monoclinic HfO₂ [P2₁/c, #14], defect pair of Hf-site Sc and Hf-site Nb (ScHf–NbHf), charge +1, spin 1/2, about C1 symmetry, nucleus: Sc with 7 O at 2.12 to 2.28 Å, part of the defect, 2.19 Å from the atom with the most spin by HSE06 hybrid DFT (remark: transition-metal guests' couplings missed their lab check) -> isotropic ⁴⁵Sc hyperfine coupling a -12.1 MHz, axial ⁴⁵Sc hyperfine coupling b (A∥ = a + 2b) 0.47 MHz